DFT results

When C_B (site 1 of 4) in B12AsP in R3m (on 1 of 48 sublattice sites) is calculated with AM05 (remark: doubtful: it includes the strain energy of another functional's geometry), the substitutional energy is 2.84 eV. We ran GGA-PBE on Cu_Pd in PdAu in R-3m (on 1 of 16 sublattice sites) (remark: doubtful) and found that its substitutional energy is -0.05 eV. When Sn_Si in VCoSi in F-43m (on 1 of 8 sublattice sites) is calculated with r²SCAN (remark: doubtful: it includes the strain energy of another functional's geometry), the substitutional energy is 1.76 eV. When Zr_Ta in TaVO5 in Pnma (on 1 of 4 sublattice sites) is calculated with GGA-PBEsol (remark: doubtful), the substitutional energy is 1.03 eV. We ran MACE-MPA-0 (machine-learned potential) on Zn_Be (site 5 of 10) in Be24HfMn in C2/m (on 1 of 24 sublattice sites) and found that its substitutional energy is 0.50 eV. We ran r²SCAN on Sn_In in InGa3As4 in Amm2 (on 1 of 4 sublattice sites) (remark: doubtful) and found that its substitutional energy is 1.18 eV. When O_N (site 2 of 4) in TaNbN2 in Pmm2 (on 1 of 12 sublattice sites) is calculated with MACE-MPA-0 (machine-learned potential), the substitutional energy is -0.46 eV. We ran PET-OMat-S+D3(BJ) (machine-learned potential) on P_As (site 1 of 2) in Al3As2Sb in P3m1 (on 1 of 8 sublattice sites) and found that its substitutional energy is -0.20 eV.